Calculated properties

PtNi2CuTi4 [P4mm] by hybrid DFT (HSE06) (remark: without LO-TO splitting) => maximum zone-center phonon frequency (no LO-TO splitting) 289 cm^-1